DFT results

formula, space group, case, theory, remark, result
pristine β-Si3N4(0001), -, "C atom (bonded to 3 H and C; C-C 1.53 Å; one of 3 alike) of intact adsorbed W(NtBu)2(NMe2)2, θ = 0.67 nm⁻²", PBEsol ΔSCF on r2SCAN+rVV10 geometries, "not checked against measurements; the surface is metastable, as it has a lower form; partly dissociated, with a bond stretched by over 18%", core-level C 1s binding-energy shift (relative to C bonded to 3 H and C in gaseous W(NtBu)2(NMe2)2) 0.17 eV
clean Ge(100)-p(2×2) with buckled dimers, -, "C atom (bonded to H and 2 C; one of 2 alike) of intact adsorbed thiophene, θ = 0.78 nm⁻²", PBEsol ΔSCF on r2SCAN+rVV10 geometries, "not checked against measurements; less sure, as electrons probably drifted into a level that the hole pulls down", core-level C 1s binding-energy shift (relative to C bonded to H and 2 C in gaseous thiophene) -1.49 eV
bare AlN (10-10) substrate, -, "C atom (bonded to 2 F and C, and to N of the surface) of intact adsorbed hexafluorobutadiene, θ = 1.08 nm⁻²", HSE06 ΔSCF on r2SCAN+rVV10 geometries, "not checked against measurements; at best metastable, as a reacted form is lower", C 1s binding energy shift relative to C bonded to 2 F and C in gas-phase C4F6 -1.17 eV
clean (111) surface of iridium, -, "C atom (bonded to 3 H and C; C-C 1.49 Å; one of 4 alike) of intact adsorbed Ir(acac)3, θ = 0.63 nm⁻²", RPBE ΔSCF on r2SCAN+rVV10 geometries, not checked against measurements, "core-level C 1s binding-energy shift (relative to C bonded to 3 H and C in gaseous Ir(acac)3, after adding the adsorbate-free surface's work function) -0.09 eV"
Si(100)-(2×1):H with H–Si–Si–H dimers, -, "C atom (in C12H30HfN3; bonded to 2 H, N and C; one of 6 alike) of the adsorbed product of the step Si-H* + Hf(NEt2)4 → Si-Hf(NEt2)3* + HNEt2, θ = 0.85 nm⁻²", PBEsol ΔSCF on r2SCAN+rVV10 geometries, not checked against measurements; the product may have lower forms, "core-level C 1s binding-energy shift (relative to C bonded to 2 H, N and C in gaseous Hf(NEt2)4, a mean over 8 such atoms) 0.08 eV"
monoclinic HfO2, P21/c, "C on O's site next to Nb on Hf's site, charge +3, on the O site with 3 Hf at 2.04 to 2.14 Å, atom: C with 2 O at 1.50 Å, 1 Nb at 2.02 Å and 2 Hf at 2.38 to 2.79 Å, part of the defect", HSE06 ΔSCF on r2SCAN geometries, such values missed their lab check, ΔEB(C 1s) relative to C_i (q = +4) -5.60 eV
hydroxylated (0001) slab of wurtzite ZnO (bridging OH: 5.6 nm⁻²), -, "C atom (in C5H13InNO; bonded to 2 H and 2 C) of the adsorbed product of the step O-InMe(dmp)* + H2O → O-In(OH)(dmp)* + CH4 (earlier: InMe2(dmp) binds at O-H and loses Me as CH4; dmp = 3-dimethylaminopropyl), θ = 0.92 nm⁻²", HSE06 ΔSCF on r2SCAN+rVV10 geometries, not checked against measurements; the slab has an unscreened polarization field; the product may have lower forms, core-level C 1s binding-energy shift (relative to C bonded to 2 H and 2 C in gaseous InMe2(dmp)) -1.65 eV
α-cristobalite SiO2(101) with 4.9 single silanols per nm², -, "C atom (in C4H12NO3Si; bonded to 3 H and Si) of the adsorbed product of the step O-SiMe2(NMe2)* + O3 → O-SiMe(NMe2)(OOOMe)* (earlier: SiMe2(NMe2)2 binds at O-H and loses NMe2 as HNMe2), coverage 0.61 per nm²", r2SCAN ΔSCF on r2SCAN+rVV10 geometries, not checked against measurements; the product may have lower forms, "C 1s binding energy shift relative to C bonded to 3 H and one Si in gas-phase SiMe2(NMe2)2 0.25 eV; C 1s core-level shift in the initial-state approximation, referenced to C bonded to 3 H and Si in gaseous Me2Si(NMe2)2 0.77 eV; C 1s final-state shift referenced to C bonded to 3 H and Si in the free Me2Si(NMe2)2 molecule -0.52 eV"
clean (110) surface of molybdenum, -, "C atom (bonded to H, 2 C and Ni) of intact adsorbed NiCp2, θ = 0.89 nm⁻²", PBEsol ΔSCF on r2SCAN+rVV10 geometries, "not checked against measurements; partly dissociated, with a bond stretched by over 18%; at best metastable, as a reacted form is lower", EB(C 1s) + Φ(adsorbate-free surface) − EB(C 1s of C bonded to 4 H in gas-phase CH4) -1.86 eV
bare α-Al2O3(1-102), -, "C atom (bonded to 3 H and C; one of 2 alike) of intact adsorbed acetylacetone (enol), coverage 0.82 per nm²", HSE06 ΔSCF on r2SCAN+rVV10 geometries, "not checked against measurements; at best metastable, as a reacted form is lower", "core-level C 1s binding-energy shift relative to C bonded to 3 H and C in gaseous Hacac, a mean over 2 such atoms 0.32 eV"
"hydroxylated monoclinic ZrO2(001), with 7.5 bridging OH per nm²", -, "C atom (in C4H10AlO; bonded to 3 H and C; one of 2 alike) of the adsorbed product of the step O-H* + AlMe2(OiPr) → O-AlMe(OiPr)* + CH4, coverage 0.93 per nm²", HSE06 ΔSCF on r2SCAN+rVV10 geometries, not checked against measurements; the product may have lower forms, chemical shift of the C 1s binding energy against C with 3 H and one C as neighbours in the free AlMe2(OiPr) molecule -0.86 eV
bare Cu(110), -, "C atom (in C6H5CoO; bonded to H, 2 C and Co; one of 3 alike) of the adsorbed product of the step CoCp(CO)2 → Co(C5H5)(CO)* + CO*, coverage 0.93 per nm²", PBEsol ΔSCF on r2SCAN+rVV10 geometries, not checked against measurements; the product may have lower forms, "core-level C 1s binding-energy shift (relative to C bonded to H, 2 C and Co in gaseous CoCp(CO)2, after adding the adsorbate-free surface's work function) -1.83 eV"